DFT (LDA) predicts that FeCo2Ni3 (P4mm) has a D(E) averaged from about 0.2 eV below to about 0.2 eV above E_F of 1.184 states/eV per atom, a spin polarization near the Fermi level of -60.11 % and a maximum site-projected spin moment of 2.311 μB.
DFT-PBE predicts that Ge3Si3N8 (R3) (remark: without LO-TO splitting) has a highest-frequency Γ mode without LO–TO splitting of 882 cm^-1.